Calculated properties

2H-MoS2 in P63/mmc, vacancy of Mo next to a vacancy of S, 2H polytype, at the measured lattice, charge 0, atom: S with 2 Mo at 2.28 Å, part of the defect / HSE06 ΔSCF on r²SCAN geometries (remark: such values missed their lab check, which had only other elements) / S 2p core-level shift (CLS) referenced to the ideal bulk crystal: 0.13 eV